Simulation summary

compound & symmetry & case & theory & remark & result \\
\hline
rocksalt-structured GaN with 8.33% of its cation sites taken by Zn and 8.33% by Hf & - & unstressed, disorder represented by a single Ga$_{40}$Zn$_4$Hf$_4$N$_{48}$ quasirandom cell & r²SCAN & the same calculation in r2SCAN+rVV10 missed its lab check & ΔE relative to wurtzite 745.6 meV per formula unit \\
clean copper (111) surface & - & reaction [C4H8S]H* + RuO4 → [C4H8S]ORuO2(OH)* at a full inhibitor layer of butanethiol (bound by BuSH → C4H9S* + ½ H2; 6.1 per nm²), cell footprint 1.48 nm² & r2SCAN+rVV10 & not checked against measurements; an unconfirmed saddle; the adsorbed precursor is ionized, so this holds only at about one per cell & barrier height measured from the adsorbed state 1.31 eV \\
added Cs atom in a-InGaZnO$_4$ & - & charge: +1, configurational average over supercells & DD-PBE0 on r2SCAN geometries & not checked against measurements; a learned potential made the glass; a lower path may be missing & overall barrier to travel 10 Å from the most stable position 3.82 eV \\
α-cristobalite SiO$_2$(101) slab bearing 4.9 NH$_2$ per square nanometer of surface & - & band of the symmetric N-H stretch of weakly hydrogen-bonded NH2 bonded to Si (the higher in wavenumber of 2 such; 2 modes per cell) at the reacting site before the step N-H* + Hf(NEtMe)4 → N-Hf(NEtMe)3* + HNEtMe, cell covering 1.6 square nanometres & r2SCAN+rVV10 & one of several forms of this termination & average length of the stretching bonds 1.015 Å; longitudinal interatomic force constant (Cartesian IFC) of the bond 40.7 eV/Å²; length of the H···N hydrogen bond 2.47 Å \\
amorphous In-Sn oxide (In:Sn = 5:1) & - & - & r²SCAN & a learned potential made the glass; not checked against measurements & share of linked metal-oxygen polyhedra that share a corner 68 %; share of linked metal-oxygen polyhedra that share an edge 30 %; share of linked metal-oxygen polyhedra that share a face 1 % \\
substrate-free HfO$_2$ film 5 cation layers thick, cut parallel to the (100) plane of the tetragonal P42/nmc crystal & - & indices based on a 3.6 × 3.6 × 5.2 Å unit cell, bare surfaces & LDA on r2SCAN+rVV10 geometries & not checked against measurements & surface energy γ (mean of both faces) 1.84 J/m^2; ΔE$_{tot}$ w.r.t. the bulk P21/c phase 958.6 meV per cation; energy of the parent bulk crystal relative to the bulk monoclinic (P21/c) phase 114.6 meV per cation; abs. face-to-face vacuum-level offset 0.00 eV \\
gas-phase reaction InH2I → InH + HI & - & - & PBE0-D3(BJ) & - & transition-state imaginary wavenumber (magnitude) 632 cm-1; d(In-H) of the breaking bond in the transition state 1.806 Å; d(In-I) of the breaking bond in the transition state 3.150 Å; d$_{TS}$(I-H), forming bond 2.024 Å \\
SiH$_3$(NiPr$_2$)/β-Si$_3$N$_4$(0001) adsorption system with site densities of 6.0 per nm² for NH$_2$ and 6.0 per nm² for NH & - & molecularly adsorbed at 0.67 per nm² & HSE06-D3//r2SCAN+rVV10 & not checked against measurements & adsorption energy (negative if bound) -0.61 eV \\
Pt$_3$Al & I4/mcm & - & r²SCAN & the lattice has imaginary phonons at 295 K in one or more functionals & cell length a 5.472 Å; c-axis length 7.886 Å \\
Ta(HCl)NCl4 adsorbed on N-terminated ε-TaN(10-11) & - & - & RPBE//rev-vdW-DF2 & the same calculation in rev-vdW-DF2 missed its lab check; some starts fell apart, so it may be short-lived & energy of formation from Ta(s), HCl(g), NH$_3$(g) and H$_2$(g) -5.34 eV \\
Si(111) with one H bonded to every outermost Si atom & - & etch step (*Si)GeBr3 + H(g) → *Si• + GeHBr3(g) (H• breaking the last Ge-Si back bond, from the Ge side), simulation cell with a 1.15 nm² cross-section parallel to the surface & RPBE//r2SCAN+rVV10 & r2SCAN+rVV10 missed its lab check on barriers; its electronic state is in doubt; semilocal DFT tends to lower or remove radicals' barriers; the saddle covers only a later part of the step; the saddle covers only part of the step & reverse activation energy from the adsorbed products 1.09 eV \\
gaseous AlH(OSiMe3) & - & name: hydrido(trimethylsiloxo)aluminium & ωB97M-V without VV10//ωB97X-D3(BJ) & - & permanent electric dipole moment 0.84 D \\
IGZO (InGaZnO$_4$) & P2/m & substitutional tin on the indium site complexed with substitutional lithium on the zinc site, ordered cation arrangement, most stable geometry at each charge q & HSE & the pair may not be bound; the supercell may bias an open shell's anisotropy; a charge isn't stable at this strain; not checked against measurements & CTL (+1/0) referenced to the valence band edge, -2% in-plane biaxial strain on (001) 0.269 eV \\
aqueous cleavage of the Ge-H bond of GeH(GeH3)2-H (a cluster model of germanium) by HF2⁻ with NH4⁺ & - & explicit solvation by 3 extra waters, 1 molar etchant in preassociated form, direct channel, not via an adduct & ωB97M-V/SMD//B3LYP-D4 & this method missed its lab check; ωB97M-V's barriers for Ge and SiGe are far above those from measured etch rates & gas-phase electronic component of the free-energy barrier at 25 °C 117.7 kJ/mol; solvation contribution to the Gibbs free energy of activation (implicit solvent, 25 °C) -35.1 kJ/mol; zero-point energy contribution to the Gibbs free energy of activation at 25 °C -1.2 kJ/mol; thermal correction to ΔH‡ at 25 °C (ZPE not included) 3.3 kJ/mol; contribution of the entropy of activation to ΔG‡ at 25 °C (−TΔS‡) 46.7 kJ/mol \\
clean ruthenium (0001) surface & - & reaction [C4H7O]* + Hf(OtBu)4 → OtBu* + [C4H7O]Hf(OtBu)3* (Hf(OtBu)4 = tetrakis(tert-butoxo)hafnium) at a full inhibitor layer of butanal (bound by butanal → C4H7O* + ½ H2; 3.8 per nm²), less one molecule per cell,, surface cell area 1.57 nm², p = 10 Pa & transition-state theory on r2SCAN+rVV10 & not checked against measurements; with estimated vibrations & log10(A / s⁻¹) for the reaction from the adsorbed state at 250 °C 11.8; log10(k/s⁻¹) from the adsorbed state at 250 °C -9.6 \\
SrTiO$_3$–CaZrO$_3$ perovskite superlattice with (111) orientation & - & 3 and 1 cation planes in turn, stress-free, space group R3, pseudocubic axes a ≤ b ≤ c & PBEsol on r2SCAN+rVV10 geometries & this method missed its lab check & high-frequency dielectric constant along a 5.63; high-frequency dielectric constant along b 5.63; optical dielectric constant along the c axis 5.64 \\
EtOH adsorbed on Ir(111), with a quarter layer of O in fcc hollows (2×2) & - & molecularly adsorbed at 0.98 per nm² & rev-vdW-DF2 & not checked against measurements & adsorption energy (negative if bound) -0.94 eV \\
gallium nitride (GaN) & - & nitrogen-site vacancy complexed with substitutional arsenic on the nitrogen site, charge +1, atom: N with 4 Ga at 1.90 to 2.00 Å, 3.2 Å from the defect & PBEsol ΔSCF on r2SCAN geometries & such values missed their lab check & E$_B$(N 1s) − E$_B$(N 1s, perfect crystal) 0.58 eV \\
single gas-phase pair of neutral Na and Pd atoms & - & lowest electronic state found, interaction energy divided by the bare nuclear Coulomb repulsion & scalar-relativistic r2SCAN & not checked against measurements & screening function at an interatomic distance of 0.5 Å 0.0678; screening function at an interatomic distance of 0.6 Å 0.0456; screening function at an interatomic distance of 0.7 Å 0.0318; screening function at an interatomic distance of 0.8 Å 0.0226; screening function at an interatomic distance of 0.9 Å 0.0162; screening function at an interatomic distance of 1 Å 0.0115 \\
SiH$_2$Cl* ⟶ SiHCl* + H* at the Ni-terminated (100) facet of δ-phase Ni$_2$Si (lattice constants b < a < c) & - & - & optB88-vdW//rev-vdW-DF2 & not checked against measurements & energy change of the surface reaction, each species adsorbed on its own 0.30 eV \\
IrAl & Pm$\bar{3}$m & free-standing [110] nanowire (d = 1.21 nm), 36 atoms per unit cell, composition Al$_{18}$Ir$_{18}$ & PBEsol on rescaled r2SCAN geometries & not checked against measurements & excess energy with respect to bulk at 0 K 0.794 eV per atom; excess energy per unit nominal surface area at 0 K 2.86 J/m^2 \\
polar orthorhombic (Pca21) Hf0.5Zr0.5O2 with Gd on 6.25% of the cation sites, Ge on 3.12% of the cation sites and compensating vacancies on 1.56% of the O sites & - & stress-free, one quasi-random Zr15Hf14Gd2GeO63 cell, lowest unconstrained path found for polarization reversal in 32 formula units & LDA & not checked against measurements & energy barrier to polarisation reversal, ΔE$_b$ 28.3 meV per formula unit \\
wurtzite Zn0.67Mg0.33O with Sr on 8.33% of the cation sites & - & stress-free, one quasi-random Zn28Mg16Sr4O48 cell & GGA-PBEsol & the same calculation in r2SCAN+rVV10 missed its lab check & optical dielectric constant normal to the c-axis 4.04; ε$_∞$ parallel to c 4.11 \\
LaAl & Cmcm & r2SCAN-optimized geometry, lattice parameters a > b > c & LAK & - & Sharvin conductance per unit area through the (111) plane 0.216 ×10¹⁵ S/m² \\